Computed values

formula & case & theory & remark & C_Q(¹⁷O) [MHz] \\
\hline
non-crystalline InGaZnO4 formed by cooling at 3 kelvin per picosecond & O atom (bonded to 2 In and 1 Ga at 1.83 to 2.14 Å), defect-free, quenched sample 2 & LAK on r2SCAN geometries & such values missed their lab check; a learned potential made the glass & 5.23 \\